Calculated properties

ordered In0.5Al0.5N in R-3m, No. 166, +1% biaxial strain in the (0001) plane by CHGNet 0.3.0+D3(BJ) (machine-learned potential) => E_strain 2.071 meV per atom, average of the two in-plane principal stresses (tension taken as positive) 3.210 GPa
K2NiF4-type Sr2TiO4, -1% biaxial strain in the (110) plane by LAK => E_strain 2.902 meV per atom, average of the two in-plane principal stresses (tension taken as positive) -3.002 GPa
Hf2TiCN2 in Imm2, No. 44, +2.25% biaxial strain in the (001) plane, other dimensions held by SevenNet-0 (machine-learned potential) => E_strain 20.56 meV per atom, average of the two in-plane principal stresses (tension taken as positive) 12.31 GPa
cubic SrTiO3, +1.5% uniaxial strain along [111] by rigid-ion Morse (force field) => E_strain 2.517 meV per atom, σ (uniaxial, tension positive) 4.441 GPa
scandium indium aluminum nitride (Sc2InAl2N5) in R-3m, No. 166, +1% uniaxial strain along [0001] by DFT-PBE => E_strain 1.375 meV per atom, σ (uniaxial, tension positive) 4.111 GPa
chalcopyrite ZnSnP2, +3% uniaxial strain along [001], other dimensions held by PBE+D3(BJ) => E_strain 6.788 meV per atom, σ (uniaxial, tension positive) 3.020 GPa
hafnium zirconium titanium oxide (HfZrTi2O8) in Pm, No. 6, +3% shear strain between [100] and [010] by PET-OMAD-S (machine-learned potential) => E_strain 0.904 meV per atom, shear stress 0.536 GPa
Nb2O2F3 in C2/c, No. 15, +1% biaxial strain in the (001) plane by DFT-PBE => E_strain 1.359 meV per atom, average of the two in-plane principal stresses (tension taken as positive) 1.679 GPa
AlBN2 in P-4m2, No. 115, +2.4% shear strain between [100] and [001] by DFT (LDA) => E_strain 3.127 meV per atom, shear stress 5.276 GPa
Cu2ZnSnS4 in I-42m, +0.8% biaxial strain in the (001) plane by CHGNet 0.3.0 (machine-learned potential) => E_strain 0.318 meV per atom, average of the two in-plane principal stresses (tension taken as positive) 0.259 GPa
Na2CoSnO4 in C2/m, +2% biaxial strain in the (001) plane by PET-OMat-S (machine-learned potential) => E_strain 5.435 meV per atom, average of the two in-plane principal stresses (tension taken as positive) 3.527 GPa
Hf3VSe8, sheet, +1.6% biaxial strain in its plane by PET-OMAD-S (machine-learned potential) => E_strain 4.033 meV per atom, mean normal membrane stress (tension positive) 1.047 N/m
MgSiO3 in C2/m, No. 12, -1.5% biaxial strain in the (100) plane by rigid-ion Morse (force field) => E_strain 4.414 meV per atom, average of the two in-plane principal stresses (tension taken as positive) -4.658 GPa
NaLaTi2O6 in I-42m, +2.4% biaxial strain in the (001) plane, other dimensions held by SevenNet-0 (machine-learned potential) => E_strain 14.63 meV per atom, average of the two in-plane principal stresses (tension taken as positive) 8.015 GPa
barium calcium arsenide (Ba2CaAs2) in Cmc21, No. 36, +3.6% biaxial strain in the (001) plane by PET-MAD-S 1.6 (machine-learned potential) => E_strain 15.86 meV per atom, average of the two in-plane principal stresses (tension taken as positive) 1.853 GPa
perovskite LaLuO3, -0.8% biaxial strain in the (010) plane by DFT-PBEsol => E_strain 1.894 meV per atom, average of the two in-plane principal stresses (tension taken as positive) -2.472 GPa
ordered Sn0.3Si0.7 in R3m, No. 160, -2.4% biaxial strain in the (0001) plane by PET-OMat-S (machine-learned potential) => E_strain 12.93 meV per atom, average of the two in-plane principal stresses (tension taken as positive) -3.631 GPa
cubic LaAlO3, +2% uniaxial strain along [001] by WC => E_strain 3.662 meV per atom, σ (uniaxial, tension positive) 5.414 GPa
Pd-Ni-Au-In compound Pd2Ni2AuIn5 in Pm, No. 6, -2% biaxial strain in the (001) plane by PET-MAD-S 1.6 (machine-learned potential) => E_strain 7.016 meV per atom, average of the two in-plane principal stresses (tension taken as positive) -3.095 GPa
alpha-cristobalite SiO2, -0.5% uniaxial strain along [001] by Vashishta (force field) => E_strain 0.037 meV per atom, σ (uniaxial, tension positive) -0.169 GPa
B3 HfN, -1.2% biaxial strain in the (001) plane by PET-MAD-S 1.6 (machine-learned potential) => E_strain 3.095 meV per atom, average of the two in-plane principal stresses (tension taken as positive) -2.890 GPa
L10 PtPd in P4/mmm, No. 123, -0.75% biaxial strain in the (001) plane by EAM (force field) => E_strain 1.135 meV per atom, average of the two in-plane principal stresses (tension taken as positive) -1.641 GPa
α-Li2O, +2% biaxial strain in the (111) plane, other dimensions held by DFT-r2SCAN => E_strain 1.871 meV per atom, average of the two in-plane principal stresses (tension taken as positive) 3.655 GPa
TiGeSiO6 in P2, No. 3, -3% uniaxial strain along [010] by DFT-r2SCAN => E_strain 2.903 meV per atom, σ (uniaxial, tension positive) -1.787 GPa